First-principles data

Compound & System & Theory & Remark & Result \\
\hline
a-In-Ga-O (cation ratio In:Ga = 1:5) & O atom (of a hydroxyl; neighbours Ga at 2.00 Å (which has 4 O), In at 2.05 Å (6 O); H at 0.979 Å; 0.98 Å from the defect) at interstitial H (charge -1; as a hydroxyl; nearest metals Ga at 2.5 Å, In at 2.6 Å, Ga at 2.7 Å, Ga at 3.0 Å and Ga at 3.1 Å) & LAK ΔSCF on r²SCAN geometries & a learned potential made the glass; metals trap two of the electrons, and in HSE06 such forms are almost never as stable as charge +1; without the cell's charged background, about 0.2 eV higher per unit of positive charge & core-level O 1s binding-energy shift (relative to its element's mean in the defect-free film) 0.28 eV \\
substitutional Al on Sc sites at the Σ5 (210)[001] STGB in L1₂ Al3Sc & solute concentration per unit boundary area: 2.68 nm⁻² & PBEsol + Landauer transport & the same calculation in r2SCAN missed its lab check on pure metals' clean boundaries; may not be converged & specific resistance added to the clean boundary's 0.52 fΩ m²; specific resistance 2.00 fΩ m²; mean electron reflection probability 53.6 %; Landauer conductance per area 0.2684 ×10¹⁵ S/m² \\